Calculated properties

With BEEF-vdW, we obtain for AgAuCa2Pb4 (#115) (remark: doubtful: it includes the strain energy of another functional's geometry) a mixing energy relative to CaAgPb2 and CaAuPb2 in the P4/nmm structure of 0.052 meV atom⁻¹. With r2SCAN+SOC, we obtain for Ag3AuCa4Pb8 (#121) (remark: doubtful: it includes the strain energy of another functional's geometry) a mixing energy relative to CaAgPb2 and CaAuPb2 in the P4/nmm structure of -2.450 meV atom⁻¹.